Formula	Space group	System	Theory	Result
Bi2Sb2Se3Te3	C2/m, #12	neutral Bi-on-Se antisite defect (Bi_Se) (6-fold site), 30-atom supercell, referenced to the pure elements	r²SCAN+D3(BJ)-ATM	E_form 1.7 eV
AuPdPtZn	I4/mmm, #139	-	PBEsol	electronic density of states near the Fermi level (within about 0.4 eV) 0.382 states/eV per atom; mixing enthalpy with respect to P4/mmm Pd2AuZn and P4/mmm Pt2AuZn -4.320 meV/atom